Simulation summary

formula, space group, method, lanthanum electric field gradient (Vzz) [×10²¹ V/m²], asymmetry parameter of the electric field gradient at La, La quadrupolar coupling constant CQ (absolute value) [MHz], frequency of the uppermost La NQR line [MHz], silver electric field gradient (Vzz) [×10²¹ V/m²], asymmetry parameter of the electric field gradient at Ag
La2AgC2, C2/c, DFT (r2SCAN), 7.30, 0.64, 36.4, 7.46, 5.95, 0.50